Calculated properties

Formula & Symmetry & Theory & Bandgap pressure coefficient α$_{P}$ [meV/GPa] & Theoretical volume deformation potential of the band gap a$_{V}$ [eV] & Theoretical hydrostatic deformation potential of the lowest direct gap (dE/d ln V) [eV] & Inverse volume compressibility [GPa] \\
\hline
C$_{16}$H$_{4}$F$_{10}$N$_{4}$ & #2 & r2SCAN+rVV10 & -78.5 & 1.22 & 1.07 & 15.6 \\
WMo$_{3}$Se$_{4}$S$_{4}$ & #156 & r2SCAN+rVV10 & -22.4 & 0.89 & -1.84 & 39.9 \\
Na2YbCdSb2 & Pmc21 & r2SCAN+rVV10 & -20.3 & 0.72 & -0.33 & 35.5 \\
SrMgGe & #62 & DFT (r2SCAN) & -34.4 & 1.46 & 0.63 & 42.4 \\
RbScHBP$_{2}$O$_{9}$ & #2 & DFT (r2SCAN) & 60.2 & -3.39 & -3.64 & 56.3 \\
Ba$_{6}$SbP$_{3}$ & #11 & r2SCAN+rVV10 & -71.3 & 2.14 & 2.14 & 30.0 \\
Ag$_{4}$SiP$_{8}$ & #88 & DFT (r2SCAN) & 11.4 & -0.91 & -1.37 & 80.0 \\
Rb$_{2}$AuH$_{3}$ & #15 & DFT (r2SCAN) & 13.1 & -0.14 & 0.59 & 11.0 \\